Simulation summary

| formula | space group | system | functional | remark | result |
|---|---|---|---|---|---|
| Cr-Ru compound CrRu₃ | P-6m2, No. 187 | - | r2SCAN | - | density of states N(E) averaged over approximately EF ± 0.2 eV 0.939 states/eV per atom; average band velocity magnitude at EF 4.545 10⁵ m/s |
| Co-Sn compound CoSn | - | (10-10)-oriented film, ≈10-Å-thick layer | BEEF-vdW | - | density of states N(E) averaged over approximately EF ± 0.2 eV 1.353 states/eV per atom |
| Ag-Cu-Ni-Sn compound AgCuNiSn | P2₁/m, No. 11 | (010) surface, 8.6 Å thick film | r2SCAN | - | density of states N(E) averaged over approximately EF ± 0.2 eV 0.445 states/eV per atom |
| Nb₄WGe₃ (niobium tungsten germanide) | I4/mcm, No. 140 | (100) surface, 10.0 Å thick film | r2SCAN | - | density of states N(E) averaged over approximately EF ± 0.2 eV 0.665 states/eV per atom |
| Mn-Fe compound Mn₂Fe | C2/c, No. 15 | - | r2SCAN | - | density of states N(E) averaged over approximately EF ± 0.2 eV 1.018 states/eV per atom |
| La-Y-Ag-Al compound LaYAgAl | F-43m, No. 216 | (110) surface, 10.4 Å thick film | r2SCAN | - | density of states N(E) averaged over approximately EF ± 0.2 eV 0.855 states/eV per atom |
| CrMoCN | P-3m1 | - | r2SCAN | - | density of states N(E) averaged over approximately EF ± 0.2 eV 0.384 states/eV per atom |
| Zr₄AsN₂S | P-6m2, No. 187 | - | PBEsol | - | density of states N(E) averaged over approximately EF ± 0.2 eV 0.371 states/eV per atom; Hill-averaged shear modulus GH 108.5 GPa; polycrystalline Young's modulus (Hill) 272.6 GPa; elastic stiffness c11 293.6 GPa; elastic stiffness c12 111.4 GPa; elastic stiffness c13 137.0 GPa |
| Y2HfGa2 | P4/mbm | (100) surface, 14.5 Å film | r2SCAN | - | density of states N(E) averaged over approximately EF ± 0.2 eV 0.981 states/eV per atom |
| Ba-Ag-Ga compound BaAgGa₃ | I4mm, No. 107 | (100) surface, 6.7 Å thick film | LDA | doubtful | density of states N(E) averaged over approximately EF ± 0.2 eV 0.670 states/eV per atom |
| Sr-Pd-In-Sn compound Sr₂PdIn₂Sn₄ | I4/mmm, No. 139 | (101) surface, 11.4 Å thick film | r²SCAN+D3(BJ)-ATM | - | density of states N(E) averaged over approximately EF ± 0.2 eV 0.473 states/eV per atom |
| Sr-In compound SrIn₅ | Cmmm, No. 65 | (100) surface, 9.4 Å thick film | HSE06 | - | density of states N(E) averaged over approximately EF ± 0.2 eV 0.479 states/eV per atom |